Computed values

Formula, Symmetry, System, Method, Remark, Result
palladium indium germanide Pd5InGe, "P4/mmm, No. 123", "neutral Pd antisite on the In site (Pd(In)), 28-atom supercell", GGA-PBEsol, -, N(E) within ~0.4 eV of EF 0.503 states/eV per atom
CoCu2, P-6m2, "(11-20) surface, 7.4 Å film", HSE, doubtful, spin polarization around the Fermi energy -5.88 %
rhodium indium sulfide Rh3In2S2, "R-3m, No. 166", -, MS2, -, calculated band gap 0.00 eV
barium yttrium hafnium oxide Ba3YHf2O9, "P-3m1, No. 164", -, r²SCAN, -, cell parameter a 6.018 Å; unit-cell parameter c 7.386 Å
rubidium calcium vanadium chloride RbCaVCl6, "P312, No. 149", -, HSE, doubtful, calculated maximum bandgap in the neighbourhood of the Fermi energy 2.844 eV
chalcopyrite silver indium diselenide, -, "Re-on-Ag substitution (Re(Ag)), substituted fraction x = 1/10", AM05, doubtful, net magnetic moment of the simulation cell (spin only) 0.248 μ_B; largest local magnetic moment (spin contribution) 0.111 μ_B
CsMnBr3 (cesium manganese tribromide), "P6_3/mmc, No. 194", "(10-10) slab, 13.1 Å thick film", r²SCAN, not the ground state, ionization potential 5.03 eV
intermetallic Co2Ni4Al9, "R3, No. 146", -, PET-OMat-S (machine-learned potential), -, formation energy per atom -0.56 eV/atom